First-principles data

## amorphous InGaZnO4 of low density (5.24 g/cm³), O atom (bonded to 1 In and 2 Ga at 1.81 to 2.64 Å), defect-free, quenched sample 4
DFT-r2SCAN results
remark: such values missed their lab check; a learned potential made the glass
¹⁷O quadrupolar coupling constant C_Q: 4.33 MHz
asymmetry parameter η of the electric field gradient tensor: 0.64